MgO2Zn (I41/amd, no. 141) by DFT-PBEsol => lattice parameter along the a axis 4.234 Å, unit-cell parameter c 8.506 Å, theoretical density 5.300 g cm⁻³, mean NN distance 2.101 Å
NbO5Ta (P21/m, no. 11) by DFT-PBE => lattice parameter along the a axis 3.860 Å, b lattice parameter 7.748 Å, unit-cell parameter c 6.830 Å, theoretical density 5.980 g cm⁻³, mean NN distance 1.933 Å, ∠(a, c) of the conventional cell 105.9 degrees
MgS2Se2Zn3 (P3m1, no. 156), uniaxial [1-100] strain of +2% by DFT-PBEsol => lattice parameter along the a axis 3.976 Å, unit-cell parameter c 12.91 Å, theoretical density 4.216 g cm⁻³, mean NN distance 2.394 Å, shortest S–X distance (X in the first shell) 2.329 Å, maximum distance from S to its first-shell neighbors 2.451 Å
Al4C2Ge (R3m, no. 160) by DFT (LDA) => lattice parameter along the a axis 3.183 Å, unit-cell parameter c 33.56 Å, theoretical density 3.462 g cm⁻³, mean NN distance 2.102 Å, shortest Ge–X distance (X in the first shell) 2.531 Å, maximum distance from Ge to its first-shell neighbors 2.531 Å